DFT results

Task: estimate the r2SCAN+D4 result for tetragonal SiS2 in I-42d.
Answer: calculated band gap 3.40 eV

Experiment gives BP (F-43m) a band gap of 2.0 eV (298 K).
Task: estimate the r2SCAN+rVV10 result for zinc-blende boron phosphide.
Answer: calculated band gap 1.38 eV

Task: estimate the r2SCAN+rVV10 result for ScLa2Si2 in P4/mbm.
Answer: calculated band gap 0.00 eV

In experiments on Li3Sb (Fm-3m), the band gap is 1.25 eV (β).
Task: estimate the GW (G0W0 from r2SCAN) result for Li3Sb in Fm-3m (start: r²SCAN).
Answer: calculated band gap 1.64 eV

Task: estimate the r2SCAN result for Ti2NbSb in P42/mmc.
Answer: calculated band gap 0.00 eV

Task: estimate the r2SCAN result for VUCsO6 in Pbcm.
Answer: calculated band gap 1.84 eV

Q: What does r2SCAN+U give for LiCsO in I4/mmm?
A: The calculated band gap is 1.87 eV.

Task: estimate the r2SCAN result for Ga5Pr3O12 in Pm (remark: 4f levels left out).
Answer: calculated band gap 3.50 eV

Q: What does HSE06 give for Li4SrBi2Te in P4/mmm?
A: The calculated band gap is 0.00 eV.

Q: What does r2SCAN give for Pt2TlNa3Se4 in P21?
A: The calculated band gap is 1.11 eV.

Q: What does r2SCAN give for Mg9BaGe2 in P6/mmm?
A: The calculated band gap is 0.00 eV.

Task: estimate the G0W0 with spin-orbit coupling result for NaKSb2S4 in P-1.
Answer: calculated band gap 2.24 eV